vacuum-separated Hf0.5Zr0.5O2 (011) slab containing 8 cation layers and constructed from the monoclinic structure (space group P21/c), Hf and Zr in alternate planes, with 3 × (O added as a peroxide) on each face per 38 Å² cell; LDA on r2SCAN+rVV10 geometries (remark: not checked against measurements); surface energy (mean of both faces, relative to the crystal and free O2 at 0 K): 1.9 J/m2; energy relative to the bulk monoclinic (P21/c) phase and free O2 at 0 K: 552.2 meV per cation; energy change from the bare film (per O added as a peroxide, taking up O2, negative if favorable): 0.098 eV; magnitude of the difference between its faces' vacuum levels: 0.77 eV